Relaxed structures from a DFT study of In substituting for Cu at the (211) twin boundary in θ-CuAl2

They can include metastable forms and reference structures, such as a clean host or a free molecule. Learned potentials proposed many of the starting structures, and made any amorphous part.

A periodic cell (96 Al, 47 Cu and 1 In atoms), relaxed in r2SCAN with the first 24 atoms held:
144
Lattice="6.8402 -4.8015 0 1.689 9.603 0 0 0 28.1067" pbc="T T T"
Cu 1.464 2.077 0.713
Cu 2.308 6.878 0.713
Al 4.456 -0.753 1.02
Al 5.3 4.048 1.02
Al 5.98 -3.622 1.318
Al 6.825 1.18 1.318
Al 1.536 -0.371 1.495
Al 2.381 4.43 1.495
Al 3.8 1.877 1.702
Al 4.644 6.678 1.702
Cu 6.787 -1.255 1.821
Cu 7.631 3.546 1.821
Cu 1.587 2.341 26.371
Cu 2.431 7.142 26.371
Al 5.429 0.671 26.752
Al 6.273 5.473 26.752
Al 0.71 0.084 27.033
Al 1.554 4.885 27.033
Al 2.979 -1.721 27.088
Al 3.823 3.08 27.088
Al 6.177 -1.979 27.387
Al 7.022 2.823 27.387
Cu 3.087 0.707 27.653
Cu 3.932 5.509 27.653
Cu 5.327 0.29 3.051
Cu 6.173 5.092 3.052
Al 1.454 2.047 3.257
Al 2.299 6.851 3.258
Al 5.311 -2.195 3.702
Al 3.008 -0.581 3.666
Al 6.156 2.607 3.701
Al 3.854 4.222 3.666
Al 7.639 -0.094 3.994
Al 8.483 4.706 3.996
Cu 3.806 1.749 4.227
Cu 4.651 6.551 4.228
Cu 2.298 3.206 5.385
Cu 3.145 8.009 5.388
Al 5.302 0.213 5.595
Al 6.15 5.019 5.597
Al 6.804 -2.443 5.913
Al 7.652 2.36 5.912
Al 2.311 0.739 6.037
Al 3.156 5.543 6.039
Al 3.812 -1.907 6.332
Al 4.662 2.9 6.32
Cu 7.648 -0.117 6.536
Cu 8.495 4.686 6.542
Cu 5.309 -3.448 7.71
Cu 6.153 1.355 7.703
Al 2.3 3.138 7.927
Al 3.148 7.945 7.939
Al 6.13 -1.121 8.318
Al 3.809 0.487 8.251
Al 6.987 3.683 8.326
Al 4.653 5.303 8.256
Al 1.662 5.815 8.65
Al 0.818 1.004 8.67
Cu 3.802 -1.975 8.879
Cu 4.649 2.834 8.854
Cu 2.314 -0.532 10.083
Cu 3.154 4.278 10.054
Al 5.304 -3.488 10.247
Al 6.129 1.305 10.231
Al 0.803 3.402 10.489
Al 1.661 8.213 10.528
Al 3.194 1.796 10.653
Al 4.031 6.597 10.705
Al 4.641 -0.793 11.007
Al 5.509 4.01 10.969
Cu 0.792 0.909 11.212
Cu 1.632 5.728 11.185
Cu 6.121 -2.332 12.307
Cu 6.963 2.483 12.275
Al 3.249 4.335 12.579
Al 2.273 -0.738 12.659
Al 6.931 -0.032 12.885
Al 4.743 1.729 12.965
Al 7.863 4.718 12.977
Al 5.585 6.501 12.989
In 1.745 2.117 13.305
Al 2.323 6.77 13.286
Cu 4.611 -0.725 13.57
Cu 5.472 4.089 13.582
Cu 7.085 2.704 14.744
Cu 6.182 -2.083 14.82
Al 4.038 5.559 15.046
Al 3.394 0.705 15.118
Al 2.628 8.287 15.349
Al 6.151 0.392 15.533
Al 6.878 5.121 15.509
Al 1.599 3.7 15.556
Al 3.867 -1.922 15.775
Al 4.742 2.951 15.762
Al 0.844 1.209 15.88
Cu 1.728 6.075 15.934
Cu 2.332 -0.256 17.116
Cu 3.23 4.543 17.141
Al 7.065 2.763 17.327
Al 6.191 -1.974 17.412
Al 4.694 0.596 17.743
Al 5.531 5.405 17.768
Al 3.207 7.019 17.814
Al 2.397 2.239 17.85
Al 0.906 4.926 18.118
Al 6.832 -4.74 18.166
Cu 3.861 -1.727 18.32
Cu 4.742 3.063 18.312
Cu 5.378 -3.182 19.511
Cu 6.242 1.612 19.493
Al 2.378 -0.194 19.694
Al 3.244 4.596 19.698
Al 0.884 2.457 20.037
Al 1.734 7.268 20.031
Al 5.377 -0.718 20.139
Al 6.227 4.077 20.136
Al 3.891 1.913 20.436
Al 4.72 6.724 20.439
Cu 0.043 0.139 20.672
Cu 0.897 4.936 20.65
Cu 2.402 3.462 21.814
Cu 3.241 8.262 21.82
Al 6.247 1.679 22.042
Al 5.402 -3.118 22.056
Al 3.899 -0.487 22.374
Al 1.572 1.134 22.433
Al 4.748 4.313 22.375
Al 2.418 5.934 22.429
Al 6.895 -0.991 22.775
Al 7.735 3.807 22.781
Cu 3.908 1.982 22.978
Cu 4.751 6.782 22.981
Cu 5.397 0.539 24.18
Cu 6.24 5.341 24.185
Al 2.412 3.507 24.337
Al 3.257 8.309 24.341
Al 6.89 -3.389 24.619
Al 7.734 1.413 24.616
Al 4.526 -1.788 24.822
Al 5.37 3.011 24.825
Al 3.07 0.807 25.097
Al 3.912 5.607 25.098
Cu 6.905 -0.907 25.319
Cu 7.75 3.895 25.32

A periodic cell (96 Al and 48 Cu atoms), relaxed in r2SCAN with the first 24 atoms held:
144
Lattice="6.8402 -4.8015 0 1.689 9.603 0 0 0 28.1067" pbc="T T T"
Cu 1.464 2.077 0.713
Cu 2.308 6.878 0.713
Al 4.456 -0.753 1.02
Al 5.3 4.048 1.02
Al 5.98 -3.622 1.318
Al 6.825 1.18 1.318
Al 1.536 -0.371 1.495
Al 2.381 4.43 1.495
Al 3.8 1.877 1.702
Al 4.644 6.678 1.702
Cu 6.787 -1.255 1.821
Cu 7.631 3.546 1.821
Cu 1.587 2.341 26.371
Cu 2.431 7.142 26.371
Al 5.429 0.671 26.752
Al 6.273 5.473 26.752
Al 0.71 0.084 27.033
Al 1.554 4.885 27.033
Al 2.979 -1.721 27.088
Al 3.823 3.08 27.088
Al 6.177 -1.979 27.387
Al 7.022 2.823 27.387
Cu 3.087 0.707 27.653
Cu 3.932 5.509 27.653
Cu 5.328 0.294 3.058
Cu 6.173 5.097 3.059
Al 1.458 2.055 3.267
Al 2.304 6.859 3.267
Al 5.316 -2.189 3.712
Al 3.006 -0.569 3.676
Al 6.161 2.613 3.712
Al 3.852 4.234 3.675
Al 7.64 -0.087 4.006
Al 8.484 4.713 4.009
Cu 3.809 1.761 4.24
Cu 4.654 6.564 4.241
Cu 2.303 3.222 5.403
Cu 3.148 8.023 5.41
Al 5.308 0.231 5.615
Al 6.153 5.033 5.617
Al 6.808 -2.426 5.933
Al 7.651 2.379 5.932
Al 2.321 0.756 6.064
Al 3.166 5.556 6.061
Al 4.664 2.912 6.347
Al 3.818 -1.89 6.351
Cu 7.653 -0.099 6.562
Cu 8.5 4.704 6.567
Cu 5.315 -3.427 7.737
Cu 6.162 1.374 7.736
Al 2.311 3.159 7.957
Al 3.16 7.966 7.969
Al 3.815 0.52 8.297
Al 4.662 5.318 8.288
Al 6.15 -1.101 8.361
Al 6.992 3.702 8.359
Al 0.826 1.03 8.698
Al 1.677 5.829 8.685
Cu 3.815 -1.948 8.901
Cu 4.652 2.844 8.895
Cu 2.333 -0.497 10.112
Cu 3.175 4.291 10.093
Al 5.319 -3.467 10.278
Al 6.165 1.338 10.27
Al 0.839 3.429 10.558
Al 1.696 8.259 10.552
Al 4.062 6.622 10.737
Al 3.187 1.818 10.767
Al 4.668 -0.776 11.026
Al 5.502 4.023 11.013
Cu 0.818 0.967 11.241
Cu 1.674 5.741 11.223
Cu 6.168 -2.294 12.32
Cu 7.045 2.535 12.291
Al 2.321 -0.507 12.706
Al 3.113 4.046 12.661
Al 7.087 -0.054 13.012
Al 4.828 1.738 12.972
Al 5.612 6.553 13.023
Al 8.001 4.803 13.103
Al 2.49 6.819 13.218
Cu 1.637 1.976 13.361
Cu 4.663 -0.681 13.574
Cu 5.508 4.113 13.561
Cu 7.066 2.636 14.727
Cu 6.176 -2.13 14.77
Al 3.341 0.801 15.015
Al 4.064 5.545 15.034
Al 1.821 3.58 15.204
Al 2.556 8.208 15.398
Al 6.852 5.077 15.541
Al 6.157 0.295 15.564
Al 3.86 -1.872 15.738
Al 0.845 1.165 15.709
Al 4.767 2.932 15.747
Cu 1.701 5.955 15.871
Cu 2.318 -0.274 17.045
Cu 3.191 4.47 17.085
Al 6.172 -2.062 17.341
Al 7.071 2.687 17.305
Al 4.66 0.565 17.722
Al 2.364 2.197 17.771
Al 5.486 5.375 17.759
Al 3.189 6.959 17.784
Al 6.827 -4.764 18.092
Al 0.88 4.836 18.073
Cu 3.838 -1.755 18.287
Cu 4.728 3.029 18.288
Cu 5.366 -3.215 19.469
Cu 6.231 1.573 19.463
Al 2.358 -0.216 19.641
Al 3.225 4.564 19.659
Al 0.874 2.428 19.997
Al 1.722 7.231 19.998
Al 5.362 -0.753 20.106
Al 6.212 4.043 20.114
Al 3.877 1.883 20.408
Al 4.706 6.695 20.41
Cu 0.03 0.107 20.626
Cu 0.883 4.901 20.623
Cu 2.392 3.434 21.787
Cu 3.231 8.242 21.788
Al 5.393 -3.142 22.023
Al 6.239 1.655 22.018
Al 3.893 -0.505 22.353
Al 1.556 1.11 22.41
Al 4.74 4.296 22.358
Al 2.405 5.91 22.406
Al 6.885 -1.013 22.759
Al 7.727 3.791 22.762
Cu 3.898 1.963 22.958
Cu 4.741 6.767 22.959
Cu 5.393 0.528 24.168
Cu 6.236 5.331 24.171
Al 2.408 3.497 24.321
Al 3.25 8.299 24.321
Al 6.889 -3.396 24.608
Al 7.735 1.405 24.606
Al 4.518 -1.798 24.809
Al 5.364 3.002 24.811
Al 3.065 0.798 25.09
Al 3.908 5.6 25.09
Cu 6.902 -0.914 25.311
Cu 7.746 3.888 25.312

A slab (96 Al, 47 Cu and 1 In atoms), relaxed in r2SCAN with the first 24 atoms held:
144
Lattice="6.8402 -4.8015 0 1.689 9.603 0 0 0 39.64" pbc="T T F"
Cu 1.571 2.317 17.955
Cu 2.416 7.118 17.955
Al 5.417 0.649 18.338
Al 6.262 5.45 18.338
Al 0.703 0.057 18.611
Al 1.547 4.858 18.611
Al 2.96 -1.743 18.666
Al 3.805 3.059 18.666
Al 6.166 -2.003 18.966
Al 7.01 2.799 18.966
Cu 3.075 0.682 19.226
Cu 3.92 5.484 19.226
Cu 1.445 2.041 20.403
Cu 2.289 6.843 20.403
Al 4.431 -0.789 20.708
Al 5.276 4.013 20.708
Al 5.963 -3.666 20.989
Al 6.808 1.135 20.989
Al 1.511 -0.405 21.178
Al 2.356 4.396 21.178
Al 3.778 1.839 21.382
Al 4.623 6.64 21.382
Cu 6.763 -1.296 21.505
Cu 7.607 3.505 21.505
In 7.106 2.657 5.477
Cu 6.248 -2.051 6.482
Al 3.392 1.121 6.907
Al 4.153 5.91 6.882
Al 6.169 0.353 7.013
Al 7.034 5.252 7.015
Al 1.674 3.519 7.064
Al 2.496 8.32 7.11
Al 4.02 -1.578 7.254
Al 4.893 3.305 7.267
Cu 0.918 1.185 7.476
Cu 1.693 6.02 7.469
Cu 2.39 -0.274 8.725
Cu 3.2 4.54 8.735
Al 7.063 2.726 8.835
Al 6.262 -2.102 8.973
Al 4.747 0.558 9.319
Al 5.583 5.364 9.301
Al 2.388 2.192 9.424
Al 3.227 6.987 9.432
Al 0.047 0.033 9.653
Al 0.893 4.879 9.654
Cu 3.907 -1.76 9.857
Cu 4.753 3.054 9.852
Cu 6.249 1.592 11.041
Cu 5.391 -3.229 11.07
Al 2.401 -0.247 11.27
Al 3.242 4.57 11.27
Al 0.888 2.425 11.591
Al 1.734 7.229 11.602
Al 5.386 -0.752 11.691
Al 6.227 4.05 11.691
Al 3.905 1.906 11.988
Al 4.743 6.702 12.002
Cu 0.051 0.09 12.211
Cu 0.889 4.903 12.213
Cu 2.394 3.429 13.378
Cu 3.245 8.233 13.392
Al 5.395 -3.164 13.615
Al 6.244 1.64 13.609
Al 3.898 -0.514 13.93
Al 4.739 4.292 13.93
Al 1.563 1.106 13.996
Al 2.413 5.906 13.996
Al 6.885 -1.025 14.341
Al 7.732 3.772 14.342
Cu 3.905 1.956 14.543
Cu 4.748 6.759 14.56
Cu 5.386 0.51 15.749
Cu 6.233 5.311 15.751
Al 2.402 3.475 15.908
Al 3.247 8.275 15.915
Al 6.881 -3.413 16.191
Al 7.726 1.387 16.19
Al 4.516 -1.816 16.41
Al 5.356 2.989 16.402
Al 3.06 0.783 16.673
Al 3.903 5.579 16.674
Cu 6.894 -0.931 16.895
Cu 7.739 3.869 16.894
Cu 5.306 0.254 22.738
Cu 6.151 5.056 22.738
Al 1.437 2.012 22.947
Al 2.281 6.813 22.946
Al 5.288 -2.232 23.384
Al 2.982 -0.616 23.352
Al 6.133 2.569 23.385
Al 3.827 4.186 23.352
Al 7.615 -0.129 23.689
Al 8.459 4.672 23.689
Cu 3.784 1.711 23.921
Cu 4.628 6.513 23.921
Cu 2.274 3.175 25.079
Cu 3.119 7.977 25.079
Al 5.281 0.172 25.291
Al 6.125 4.974 25.291
Al 6.776 -2.479 25.613
Al 7.622 2.322 25.614
Al 2.28 0.709 25.733
Al 3.124 5.511 25.732
Al 3.784 -1.952 26.025
Al 4.628 2.849 26.024
Cu 7.62 -0.154 26.241
Cu 8.464 4.648 26.241
Cu 5.28 -3.489 27.416
Cu 6.124 1.312 27.416
Al 2.283 3.128 27.642
Al 3.127 7.93 27.643
Al 6.115 -1.158 28.041
Al 3.774 0.472 27.96
Al 6.959 3.644 28.041
Al 4.619 5.273 27.959
Al 0.789 0.984 28.366
Al 1.634 5.785 28.366
Cu 3.778 -1.999 28.564
Cu 4.622 2.802 28.564
Cu 2.296 -0.525 29.791
Cu 3.141 4.277 29.79
Al 5.292 -3.508 29.981
Al 6.136 1.293 29.98
Al 0.777 3.425 30.212
Al 1.621 8.227 30.211
Al 3.146 1.791 30.334
Al 3.992 6.592 30.334
Al 4.647 -0.864 30.667
Al 5.493 3.938 30.665
Cu 0.771 0.964 30.916
Cu 1.616 5.765 30.916
Cu 6.135 -2.361 32.166
Cu 6.98 2.441 32.164
Al 2.433 -0.302 32.392
Al 3.277 4.497 32.39
Al 6.934 -0.046 32.588
Al 4.587 1.697 32.648
Al 7.778 4.756 32.589
Al 5.432 6.499 32.65
Al 1.739 2.347 32.755
Al 2.586 7.15 32.752
Cu 4.655 -0.751 33.156
Cu 5.5 4.051 33.154

A slab (96 Al, 47 Cu and 1 In atoms), relaxed in r2SCAN with the first 24 atoms held:
144
Lattice="6.8402 -4.8015 0 1.689 9.603 0 0 0 39.64" pbc="T T F"
Cu 1.571 2.317 17.955
Cu 2.416 7.118 17.955
Al 5.417 0.649 18.338
Al 6.262 5.45 18.338
Al 0.703 0.057 18.611
Al 1.547 4.858 18.611
Al 2.96 -1.743 18.666
Al 3.805 3.059 18.666
Al 6.166 -2.003 18.966
Al 7.01 2.799 18.966
Cu 3.075 0.682 19.226
Cu 3.92 5.484 19.226
Cu 1.445 2.041 20.403
Cu 2.289 6.843 20.403
Al 4.431 -0.789 20.708
Al 5.276 4.013 20.708
Al 5.963 -3.666 20.989
Al 6.808 1.135 20.989
Al 1.511 -0.405 21.178
Al 2.356 4.396 21.178
Al 3.778 1.839 21.382
Al 4.623 6.64 21.382
Cu 6.763 -1.296 21.505
Cu 7.607 3.505 21.505
Cu 6.236 -2.018 6.482
Al 4.088 5.918 6.836
Al 3.488 1.176 6.976
Al 7.015 5.286 7.014
Al 1.669 3.539 7.056
Al 2.389 8.306 7.127
Al 6.184 0.352 7.169
Al 4.995 3.385 7.207
Al 4.002 -1.622 7.292
Cu 0.932 1.18 7.409
Cu 1.672 6.015 7.489
Cu 2.391 -0.28 8.691
Cu 3.205 4.526 8.729
Al 7.069 2.716 8.848
Al 6.246 -2.109 8.966
Al 5.562 5.382 9.299
Al 4.705 0.538 9.411
Al 2.377 2.187 9.425
Al 3.217 6.989 9.431
Al 0.064 0.047 9.637
Al 0.899 4.866 9.668
Cu 4.76 3.049 9.825
Cu 3.889 -1.762 9.894
Cu 5.393 -3.236 11.066
Cu 6.249 1.589 11.055
Al 2.398 -0.237 11.266
Al 3.247 4.555 11.266
Al 0.887 2.419 11.592
Al 1.732 7.222 11.604
Al 5.389 -0.766 11.727
Al 6.225 4.046 11.679
Al 3.91 1.904 11.993
Al 4.731 6.694 12
Cu 0.051 0.087 12.208
Cu 0.89 4.893 12.22
Cu 2.396 3.42 13.377
Cu 3.242 8.229 13.389
Al 5.395 -3.167 13.611
Al 6.242 1.638 13.611
Al 3.89 -0.517 13.944
Al 4.739 4.283 13.927
Al 1.561 1.102 14.003
Al 2.411 5.897 13.997
Al 6.884 -1.032 14.346
Al 7.73 3.771 14.34
Cu 3.903 1.954 14.553
Cu 4.746 6.754 14.556
Cu 6.231 5.308 15.747
Cu 5.386 0.509 15.751
Al 2.402 3.475 15.91
Al 3.244 8.274 15.914
Al 6.879 -3.414 16.193
Al 7.724 1.388 16.193
Al 4.516 -1.818 16.409
Al 5.355 2.987 16.406
Al 3.058 0.782 16.674
Al 3.902 5.58 16.673
Cu 6.894 -0.931 16.895
Cu 7.737 3.869 16.893
Cu 5.308 0.252 22.735
Cu 6.151 5.053 22.738
Al 1.434 2.006 22.945
Al 2.281 6.809 22.945
Al 2.983 -0.622 23.348
Al 3.828 4.179 23.35
Al 5.285 -2.234 23.381
Al 6.133 2.567 23.386
Al 7.616 -0.132 23.691
Al 8.457 4.665 23.692
Cu 3.783 1.703 23.92
Cu 4.628 6.508 23.919
Cu 2.272 3.163 25.074
Cu 3.121 7.97 25.074
Al 5.279 0.165 25.286
Al 6.122 4.968 25.292
Al 6.774 -2.491 25.607
Al 7.627 2.309 25.613
Al 2.286 0.698 25.737
Al 3.124 5.501 25.734
Al 3.784 -1.96 26.025
Al 4.629 2.846 26.016
Cu 7.617 -0.172 26.24
Cu 8.464 4.635 26.243
Cu 5.285 -3.499 27.414
Cu 6.125 1.301 27.407
Al 2.276 3.097 27.635
Al 3.131 7.908 27.636
Al 3.78 0.442 27.964
Al 6.965 3.628 28.048
Al 4.621 5.26 27.963
Al 6.126 -1.174 28.062
Al 0.789 0.95 28.374
Al 1.637 5.761 28.352
Cu 4.616 2.785 28.545
Cu 3.78 -2.025 28.563
Cu 2.299 -0.567 29.791
Cu 3.138 4.246 29.767
Al 6.117 1.248 29.944
Al 5.295 -3.533 29.977
Al 1.64 8.181 30.22
Al 3.148 1.761 30.332
Al 0.777 3.399 30.261
Al 3.99 6.566 30.38
Al 4.648 -0.906 30.684
Al 5.466 3.932 30.672
Cu 0.78 0.911 30.924
Cu 1.616 5.712 30.893
Cu 6.931 2.409 31.998
Cu 6.156 -2.387 32.165
Al 2.38 -0.509 32.393
Al 3.283 4.433 32.386
Al 7.745 4.7 32.563
Al 4.523 1.673 32.693
Al 5.462 6.42 32.651
Al 7.105 -0.1 32.786
Al 1.758 2.232 32.77
Al 2.423 6.989 32.908
Cu 4.691 -0.754 33.161
Cu 5.501 3.952 33.245
In 6.577 1.941 34.834

A slab (96 Al, 47 Cu and 1 In atoms), relaxed in r2SCAN with the first 24 atoms held:
144
Lattice="6.8402 -4.8015 0 1.689 9.603 0 0 0 39.64" pbc="T T F"
Cu 1.571 2.317 17.955
Cu 2.416 7.118 17.955
Al 5.417 0.649 18.338
Al 6.262 5.45 18.338
Al 0.703 0.057 18.611
Al 1.547 4.858 18.611
Al 2.96 -1.743 18.666
Al 3.805 3.059 18.666
Al 6.166 -2.003 18.966
Al 7.01 2.799 18.966
Cu 3.075 0.682 19.226
Cu 3.92 5.484 19.226
Cu 1.445 2.041 20.403
Cu 2.289 6.843 20.403
Al 4.431 -0.789 20.708
Al 5.276 4.013 20.708
Al 5.963 -3.666 20.989
Al 6.808 1.135 20.989
Al 1.511 -0.405 21.178
Al 2.356 4.396 21.178
Al 3.778 1.839 21.382
Al 4.623 6.64 21.382
Cu 6.763 -1.296 21.505
Cu 7.607 3.505 21.505
Cu 6.271 -1.972 6.477
Cu 7.116 2.83 6.481
Al 3.358 1.128 6.882
Al 4.204 5.931 6.886
Al 6.203 0.477 6.984
Al 7.047 5.28 6.98
Al 1.706 3.536 7.053
Al 2.553 8.337 7.052
Al 4.051 -1.523 7.244
Al 4.895 3.276 7.249
Cu 0.911 1.221 7.471
Cu 1.756 6.023 7.474
Cu 2.389 -0.256 8.721
Cu 3.233 4.545 8.721
Al 6.265 -2.08 8.967
Al 7.111 2.721 8.971
Al 4.764 0.571 9.301
Al 5.61 5.372 9.301
Al 2.396 2.204 9.424
Al 3.24 7.006 9.425
Al 0.068 0.077 9.654
Al 0.912 4.877 9.656
Cu 3.915 -1.745 9.848
Cu 4.76 3.058 9.85
Cu 5.395 -3.216 11.071
Cu 6.239 1.585 11.073
Al 2.408 -0.235 11.269
Al 3.252 4.566 11.27
Al 0.891 2.428 11.59
Al 1.735 7.229 11.592
Al 5.386 -0.745 11.687
Al 6.23 4.057 11.688
Al 3.902 1.906 11.993
Al 4.747 6.707 11.992
Cu 0.053 0.097 12.217
Cu 0.897 4.899 12.218
Cu 2.396 3.428 13.383
Cu 3.241 8.229 13.382
Al 5.398 -3.16 13.615
Al 6.242 1.642 13.617
Al 3.895 -0.513 13.934
Al 4.739 4.288 13.933
Al 1.565 1.105 13.999
Al 2.409 5.906 14.001
Al 6.888 -1.026 14.344
Al 7.732 3.776 14.344
Cu 3.902 1.957 14.552
Cu 4.747 6.76 14.553
Cu 5.387 0.51 15.75
Cu 6.231 5.312 15.749
Al 2.401 3.475 15.913
Al 3.244 8.276 15.912
Al 6.878 -3.412 16.191
Al 7.723 1.39 16.194
Al 4.513 -1.814 16.408
Al 5.357 2.988 16.406
Al 3.06 0.782 16.673
Al 3.903 5.583 16.672
Cu 6.894 -0.93 16.895
Cu 7.739 3.872 16.895
Cu 5.309 0.249 22.738
Cu 6.151 5.056 22.737
Al 1.438 2.006 22.946
Al 2.282 6.81 22.946
Al 2.983 -0.623 23.349
Al 3.829 4.179 23.349
Al 5.289 -2.235 23.387
Al 6.132 2.569 23.379
Al 7.62 -0.135 23.686
Al 8.459 4.668 23.688
Cu 3.786 1.703 23.916
Cu 4.631 6.506 23.927
Cu 2.278 3.164 25.076
Cu 3.122 7.968 25.08
Al 5.28 0.164 25.289
Al 6.129 4.966 25.296
Al 6.783 -2.492 25.616
Al 7.624 2.311 25.6
Al 2.288 0.702 25.736
Al 3.128 5.499 25.737
Al 3.785 -1.965 26.031
Al 4.634 2.839 26.017
Cu 7.62 -0.167 26.23
Cu 8.47 4.639 26.232
Cu 5.291 -3.505 27.431
Cu 6.129 1.298 27.405
Al 2.279 3.101 27.631
Al 3.121 7.913 27.646
Al 4.634 5.249 27.95
Al 3.789 0.456 27.961
Al 6.973 3.616 28.029
Al 6.128 -1.167 28.058
Al 0.787 0.956 28.375
Al 1.628 5.771 28.365
Cu 3.777 -2.017 28.556
Cu 4.636 2.782 28.559
Cu 3.13 4.261 29.729
Cu 2.317 -0.539 29.79
Al 5.264 -3.562 29.982
Al 6.17 1.302 29.994
Al 0.788 3.419 30.248
Al 1.626 8.164 30.218
Al 3.154 1.791 30.342
Al 3.971 6.564 30.329
Al 4.688 -0.88 30.641
Al 5.449 3.876 30.72
Cu 0.758 0.898 30.921
Cu 1.593 5.773 30.925
Cu 6.126 -2.408 32.135
Al 3.21 4.409 32.303
Al 2.456 -0.369 32.382
Al 7.642 4.672 32.494
Al 5.42 6.475 32.615
Al 7.097 -0.135 32.691
Al 4.51 1.722 32.71
Al 1.698 2.236 32.787
Al 2.557 7.091 32.776
Cu 4.727 -0.721 33.109
Cu 5.415 4.01 33.208
In 6.952 2.235 34.32
